Simulation summary

* tetragonal Mg3VRh4 [P4/mmm, tetragonal]: r²SCAN mean Bader basin volume (Mg) 5.1 Å³, mean Bader basin volume (V) 9.5 Å³, mean Bader basin volume (Rh) 22.6 Å³
* GaAs [P42/mnm]: r²SCAN+rVV10 field gradient Vzz (Ga) 2.56 ×10²¹ V/m², field gradient's asymmetry (Ga) 0.18, quadrupole coupling size (Ga) 10.6 MHz, highest NQR line (Ga) 5.32 MHz, field gradient Vzz (As) -0.25 ×10²¹ V/m², field gradient's asymmetry (As) 0.00
* Mn3IrGe [P213]: r²SCAN electrons per atom (filled shells, Ge 4p) 3.3, band centre from the Fermi level (filled shells, Ge 4p) -4.68 eV
* tetragonal Sc2PdAu [P4/mmm, tetragonal]: r²SCAN interband ε2 (0.5 eV) 30, interband ε2 (0.75 eV) 13, interband ε2 (1 eV) 9.5, interband ε2 (1.25 eV) 5.5, interband ε2 (1.5 eV) 5.0, interband ε2 (2 eV) 4.3
* hexagonal Zr2Ti3Ir [P63/mmc, hexagonal]: r²SCAN absorption of a small sphere in water (400 to 700 nm) 15 μm²/μm³, absorption of a small sphere in water (700 to 1350 nm) 3.6 μm²/μm³
* trigonal Ti6Al2O [P-3m1, trigonal]: r²SCAN bulk modulus 140 GPa
* tetragonal SrNiAs [I41md, tetragonal]: r²SCAN unscreened plasma energy of free electrons 3.29 eV, least unscreened plasma energy over polarisations 3.16 eV, lowest plasmon 13.66 eV, plasmonic quality −ε1/ε2 at 633 nm 0.42, sunlight absorbed by an opaque piece 54 %, daylight through a 10 nm film 49 %
* rhombohedral AgIn4SbSe8 [R3m, rhombohedral]: HSE06 calculated band gap 0.00 eV